| crystal | case | method | remark | Rh 3d5/2 binding energy (referenced to the Fermi level, calibrated to one measured line) [eV] | XPS chemical shift of Rh 3d5/2 from the substrate component [eV] |
|---|---|---|---|---|---|
| bare Rh(111) | surface Rh atom (bonded to 9 Rh, and to C of the adsorbate; 0.1 Å above the adsorbate-free surface's top heavy atom) beside intact adsorbed hexafluoroacetylacetone (enol), coverage 1.01 per nm² | PBEsol ΔSCF on r²SCAN+rVV10 geometries | its lab check passed, but had no case like this | 306.94 | -0.28 |